Computed values

* initially bare wurtzite ZnO(10-10), after adsorbing 6.0 HCl per nm², reaction HCl(g) → HCl(surface, split or whole), 1.34 nm² cell: r2SCAN+rVV10 (remark: not checked against measurements) avg. reaction energy, zero to current coverage -2.04 eV, interval-averaged reaction energy (coverage from 4.5/nm² to the current coverage) -1.35 eV
* bare Ru(0001) versus methylated amorphous SiO2 (a model of SiOCH), with 2.8 Si-CH3 and 1.4 OH per nm², initial uptake of tricarbonyl(trimethylenemethane)ruthenium after the inhibitor 1,2,4-triazole (100 Pa; a full layer wherever it stays), precursor at 10 Pa: transition-state theory on rev-vdW-DF2//r2SCAN+rVV10 (no better than guessing on published processes) (remark: this method missed its lab check on sticking probabilities; first steps on ideal surfaces, not a film's selectivity; one patch of a glass that a learned potential made; the slab may have a lower form; this approach missed its lab check on selectivity; uptake on Ru(0001) may be too high; uptake on SiOCH may be too low) decadic logarithm of the uptake rate ratio r(Ru(0001))/r(SiOCH) at 150 °C 0.5
* CH3 adsorbed on Al-terminated γ-TiAl(110), 1.37 nm² cell: rev-vdW-DF2 work function at an adsorbate density of 0.7 nm⁻² 4.44 eV, mean Bader charge per adsorbate at 0.7 per nm² -0.73 e
* Br2 on Ru(0001)-(1×1)-H with H in fcc hollow sites, coverage 0.99 per nm², intact: r2SCAN+rVV10 (remark: at best metastable, as a reacted form is lower in r2SCAN+rVV10) surface deformation energy 0.01 eV, adsorbate preparation energy 0.05 eV, adsorbate-slab interaction energy, excluding deformation energies -0.50 eV, nonlocal correlation contribution to the adsorption energy (dispersion) -0.21 eV, adsorption ΔZPE 0.00 eV, harmonic wavenumber of the highest-frequency adsorbate mode 235 cm⁻¹
* single Rh atom on free-standing ML 1H-MoS2 with a pair of nearest-neighbour vacant S columns: HSE06+rVV10 on r2SCAN+rVV10 geometries (remark: the same calculation in r2SCAN+rVV10 missed its lab check) maximum binding energy over all sites, relative to the free atom (positive = bound) 4.64 eV, saddle-point energy for permeation relative to the free atom -3.20 eV, ΔE at the most stable site, relative to an adatom on the defect-free sheet -2.00 eV, energy of the penetration transition state referenced to the adatom on the pristine sheet -0.56 eV
* Si-substituted Pbca HfO2 (antipolar orthorhombic), Si/(all cations) = 6.25%, stress-free, one quasi-random Hf30Si2O64 cell: r2SCAN+rVV10 average Bader charge of Si 3.27 e, average Bader charge of Hf 2.73 e, average Bader charge of O -1.38 e
* Mg at the Σ5 (001) twist grain boundary in fcc Rh, one solute atom per 0.72 nm²: DFT (r2SCAN) (remark: only its sign was checked against measurements) Rice-Wang change in cleavage work per impurity atom (negative when embrittling), impurity at its minimum-energy site on either cleaved surface -0.37 eV, solute-induced change in work of separation, with the solute at its most stable site on either fracture surface -0.08 J m-2
* amorphous Si3N4 with 4.3 NH2 and 4.3 NH per nm², reaction N-H* + HfCl4 → N-HfCl3* + HCl (first ligand exchange), 1.16 nm² cell: HSE06-D3(BJ)//r2SCAN+rVV10 (remark: r2SCAN+rVV10 missed its lab check on barriers; a lower path may exist; its edge-sharing tetrahedra may be unusually reactive; one patch of a glass that a learned potential made) activation energy from the adsorbed state 1.17 eV, saddle-point energy relative to the separated reactants -1.17 eV, activation energy of the reverse reaction starting from an intermediate 0.32 eV, overall energy barrier including desorption (largest rise from any state to a later one) 1.48 eV
* amorphous InGaZnO4 (a-InGaZnO4), Ga atom (neighbours O at 1.82, 1.82, 1.86 and 1.87 Å; nearest metal Zn at 3.05 Å; 2.47 Å from the defect) at interstitial H (charge +1; as a hydroxyl; nearest metals Ga at 2.5 Å, Zn at 2.5 Å, Zn at 2.5 Å, Zn at 2.6 Å and Ga at 3.0 Å): LAK on r2SCAN geometries (remark: such values missed their lab check; a learned potential made the glass) nuclear quadrupole coupling constant C_Q of ⁷¹Ga -17.8 MHz, EFG asymmetry parameter η 0.08
* (110) facet of MgF2, ligand transfer F* + BCl3 → Cl* + BFCl2, which hands Cl to a top Mg atom (originally bonded to 5 F), 1.58 nm² cell: r2SCAN+rVV10 (remark: this method missed its lab check on barriers; a higher saddle may lie on the way; no saddle was found; the ligand ends on another atom) overall barrier including desorption (largest rise from any state to a later one) 0.58 eV
* surface reaction CH3CH2CH3_ads → CH3CH2CH2_ads + H_ads on single-crystal Mo(321): r2SCAN+rVV10//rev-vdW-DF2 (remark: not checked against measurements) reaction energy for separately adsorbed reactants and products -0.97 eV
* amorphous Al2O3 with 7.2 OH groups/nm², Ga atom (bonded to 3 C, and to O of the surface) of intact adsorbed GaEt3, coverage 0.90 per nm²: r2SCAN on r2SCAN+rVV10 geometries (remark: one small patch, and a learned potential made the glass; the surface is metastable, as it has a lower form) ground-state Bader charge of Ga 1.32 e, Bader charge of Ga with the core hole (hole charge included) 1.58 e, screening electrons gained by the adsorbate with the core hole (Bader count, which overstates charge transfer) 0.13
* product complex of the gas-phase reaction CH3CH2OH + Si(OH)3(Si(OH)3) → SiH(OH)3 + Si(OH)3(OCH2CH3), singlet; second reactant: a molecular model of an oxygen vacancy, which is an Si-Si bond; surface modeled: silica: ωB97M-V//ωB97X-D3(BJ) (remark: not checked against measurements) enthalpy relative to the separated reactants at 298 K -192.9 kJ mol⁻¹
* gaseous SiHF2Cl⁻, doublet, anion of: chlorodifluorosilane: ωB97X-D3(BJ) (remark: the ion is at best metastable) Si–H interatomic distance 1.499 Å, minimum Si–F distance between central atom and ligand 1.639 Å, longest centre–ligand distance r_max(Si–F) 1.686 Å, Si–Cl interatomic distance 2.351 Å, min ∠Cl-Si-F 93 °, maximum bond angle θ(Cl-Si-F) 165 °
* cation-codoped polar orthorhombic ZrO2 containing Gd (3.12% of cation sites) and Nb (3.12% of cation sites), stress-free, one quasi-random Zr30GdNbO64 cell: r2SCAN+rVV10 theoretical density 6.115 g cm⁻³, effective polar-mode frequency 302 cm⁻¹
* α-GaN, Li_{i} defect, charge +1, no free-carrier scattering, 1e20 defects/cm³, averaged over directions: HSE06 (partly with r2SCAN force constants) + T-matrix and Boltzmann transport (remark: the same calculation in r2SCAN missed its lab check on dopants that give free carriers; the defect's scattering is probably a little low) LTC at 300 K with the defect modelled as massless and altering only the interatomic force constants 165 W/m-K
* MoO2Cl2 on aminated m-HfO2(001) with 3.8 nm⁻² of bridging NH2 and 3.8 nm⁻² of bridging OH, coverage 0.95 per nm², intact: RPA+rSE@PBEsol//r2SCAN+rVV10 (remark: not checked against measurements; the surface is metastable, as it has a lower form) adsorption energy, negative when adsorption is favourable -2.05 eV
* gas-phase ion-pair formation e⁻ + MoCp2F → MoCp2⁺ + F⁻ + e⁻: ωB97M-V//ωB97X-D3(BJ) (remark: not checked against measurements) thermodynamic energy threshold E_thr at 0 K 7.01 eV
* dissociative electron attachment to gas-phase HfI yielding I⁻ and Hf: CCSD(T)//ωB97X-D3(BJ) (remark: not checked against measurements; an atom's spin-orbit lowering may be too small) thermodynamic energy threshold E_thr at 0 K 0.51 eV
* α-cristobalite SiO2(101) with 4.9 F per nm², Zr atom (bonded to 4 Cl, and to F of the surface) of intact adsorbed ZrCl4, coverage 0.61 per nm²: PBEsol ΔSCF on r2SCAN+rVV10 geometries (remark: its lab check passed, but had no case like this; its calibration, in a metal, may not carry over; less sure for a transition metal in a compound) Zr 3d5/2 binding energy (referenced to the vacuum level of the adsorbate-free surface, calibrated to one measured line) 188.33 eV
* a-In–Ga–Zn–O with cation ratio In:Ga:Zn = 2:1:3, O atom (bonded to 1 In, 1 Ga and 1 Zn; 2.83 Å from the defect) at interstitial H (charge +1; as a hydroxyl; nearest metals Zn at 2.5 Å, Zn at 2.5 Å, In at 2.7 Å, Zn at 2.7 Å and In at 3.0 Å): LAK on r2SCAN geometries (remark: such values missed their lab check; a learned potential made the glass; the sign means little, as η is near 1) oxygen-17 quadrupolar coupling C_Q 4.49 MHz
* BN (F-43m), intrinsic stacking fault on (111), under 2% compressive biaxial strain in the plane, repeated every 48 Å: DFT (r2SCAN) (remark: not checked against measurements; a shift away from the gap comes only from the repetition) theoretical BGN -0.006 eV, valence-band offset relative to the perfect crystal (positive when the edge is higher) 0.033 eV, E_CBM − E_CBM(perfect crystal) 0.039 eV
* interstitial N in a stack of orthorhombic Hf0.5Zr0.5O2 between TiN(111) electrodes with 5.6 more O per nm², 1.5 Å from the electrode's outer plane at interface 1, 6.3×10¹³ per cm²: hybrid DFT (HSE06) (remark: one site in one model; the defect moves or rebonds away from this site; run without spin) defect-induced gain in Bader electrons of the electrode -0.40, Bader charge on N -1.87 e
* splitting of chemisorbed SiFI3 into adsorbed SiI3 and a fluorine adatom on Si-terminated NiSi2(111): RPBE//rev-vdW-DF2 (remark: the path may rise further; only an estimate, as no saddle converged) apparent activation barrier, referenced to the gas-phase reactant 0.79 eV